Simulation summary

* CCHCHCHCHC* → CHCHCHC* + CHC* on Mo(110): rev-vdW-DF2 length of the breaking C-C bond at the TS 1.91 angstrom, magnitude of the imaginary frequency at the transition state in the rigid-slab approximation 350 cm⁻¹, net charge on the adsorbate at the saddle point (Bader partitioning) -2.72 e, change in forward activation energy on including zero-point energy -0.09 eV
* a 4-layer stack of BN in Ab Ca Ac Cb stacking, sites lettered from the bottom, anions in capitals: optB86b-vdW (remark: not checked against measurements) interlayer distance between the facing atomic planes of layers 1 and 2 from the bottom 3.255 angstrom, interlayer distance between the facing atomic planes of layers 2 and 3 from the bottom 3.260 angstrom, interlayer distance between the facing atomic planes of layers 3 and 4 from the bottom 3.255 angstrom
* the reaction CH3N* → CH3* + N* on Si-terminated TiSi(210) (axes b < c < a): r2SCAN+rVV10//rev-vdW-DF2 (remark: the same calculation in rev-vdW-DF2 missed its lab check) Ea from the adsorbed reactant 1.81 eV
* Pt2In3 in P-3m1, r2SCAN structure: r2SCAN ballistic conductance per unit area across the (0001) plane 0.310 ×10¹⁵ S/m², ballistic conductance per unit area across the (10-10) plane 0.447 ×10¹⁵ S/m², ballistic conductance per unit area across the (11-20) plane 0.437 ×10¹⁵ S/m², ballistic conductance per unit area across the (10-11) plane 0.415 ×10¹⁵ S/m²
* wurtzite-type AlN with Sc substituting 50% of the cations in c-axis-oriented columns, variable-cell relaxation to zero stress, Al₂₄Sc₂₄N₄₈ supercell: PBEsol (remark: the same calculation in r2SCAN+rVV10 missed its lab check) ε∞,⊥ 5.93, ε∞,∥ 6.43
* gas-phase dissociative electron attachment e⁻ + RhCp(C2Me2)(CO) → RhCp(CO)⁻ + MeC≡CMe, C2Me2: 2-butyne: ωB97M-V//ωB97X-D3(BJ) (remark: not checked against measurements) 0 K thermochemical limit for the reaction 0.30 eV
* C1 In1 Ti2 in P6₃/mmc, r2SCAN-relaxed structure: r2SCAN product of bulk resistivity and electron mean free path for current along a, with constant mean free path 14.5 ×10⁻¹⁶ Ω m², resistivity–mean free path product for transport along c, constant-λ approximation 77.0 ×10⁻¹⁶ Ω m², ratio λ/⟨σ⟩ of mean free path to direction-averaged conductivity (constant λ) 19.8 ×10⁻¹⁶ Ω m²
* pyrite-type PtP₂: optB88-vdW//rev-vdW-DF2 (remark: not checked against measurements) harmonic formation enthalpy at 298 K relative to solid Pt and black P -0.683 eV atom⁻¹
* dissociation of adsorbed Al(C₂H₅)₃ into adsorbed Al(C₂H₅)₂ and C₂H₅ on Cl-precovered, Al-terminated θ-CuAl₂(001) (8.2 Cl/nm²), lateral cell area: 1.46 nm²: RPBE//rev-vdW-DF2 (remark: the surface itself rearranges; any barrier to entering the layer is left out) Ea,app (from the gas-phase reactant) 1.32 eV
* Pt2 Si1 in I4/mmm, Cl-on-Pt substitution: r2SCAN (remark: not checked against measurements) relative formation energy of Cl (most stable site = 0) under extreme Pt-rich conditions, at which a native defect forms at no energy cost 1.00 eV, relative formation energy of Cl (most stable site = 0) under extreme Si-rich conditions, at which a native defect forms at no energy cost 0.00 eV, E_f − E_f,min for Cl sites at mid-range chemical potentials 0.00 eV
* Ge-S bond breaking by H2O in the water-solvated GeH₂(OH)-SGeH₃ cluster model of GeS₂, +3 explicit H2O, pure H2O, associative: PBE0-D3(BJ)/SMD//B3LYP-D4 (remark: this method missed its lab check; no saddle was found, so a constrained structure stands in for it) free energy of the second transition state (Ge–S bond breaking) relative to the isolated reactants at 25 °C 90.9 kJ/mol
* the gas-phase dissociative ionization e⁻ + YCl2I → YClI⁺ + Cl + 2 e⁻: B2GP-PLYP-D3(BJ)//ωB97X-D3(BJ) (remark: not checked against measurements) 0 K thermochemical limit for the reaction 11.75 eV